Computed values

Within PBEsol+D3, tetragonal LiO₂I (No. 138) is found to have an elastic constant C33 of 79.84 GPa, an elastic constant C44 of 19.41 GPa and a Poisson's ratio (Hill average) of 0.303.
Within PBEsol, Sr2CdF6 (Cmce) is found to have an energy of formation of -3.33 eV per atom.
tetragonal Ti₂MnFePd₂Al₂ (No. 115) was studied in LDA, where its computed band gap equals 0.00 eV.
tetragonal NaPb₂F₅ (No. 139) was studied in rev-vdW-DF2 (remark: without LO-TO splitting), where its top optical phonon equals 407 cm⁻¹.
Within r2SCAN+D3(BJ), rhombohedral Bi₃Se₄ (No. 166) (-1% strain applied along the [0001] axis) is found to have a density of states within about 0.2 eV of the Fermi level of 0.382 states/eV per atom, an energy relative to the unstrained cell of 0.221 meV/atom and a uniaxial stress, positive in tension of -0.211 GPa.
YInOSe2 (P4/nmm) was studied in HSE06, where its computed smallest direct gap equals 1.677 eV.
Within r²SCAN, trigonal GeSe₂ (No. 152) is found to have a hole mass (harmonic mean over directions) of 0.825 m_e.
monoclinic Mg₈Pt₄Pd₂LiZn (No. 10) was studied in PET-MAD-S 1.6 (machine-learned potential) (remark: without LO-TO splitting), where its top optical phonon equals 387 cm⁻¹.